First-principles data

Calculations on SrMnNiSi2 (strontium manganese nickel silicide) (space group C2) (in the SrMnNiGe2 lattice) with HSE06 hybrid DFT yield a mean density of states in a window of roughly ±0.4 eV centred on EF of 0.375 states/eV per atom, a spin polarization P close to the Fermi level of 5.57 % and a highest spin moment of any atom of 3.633 μB.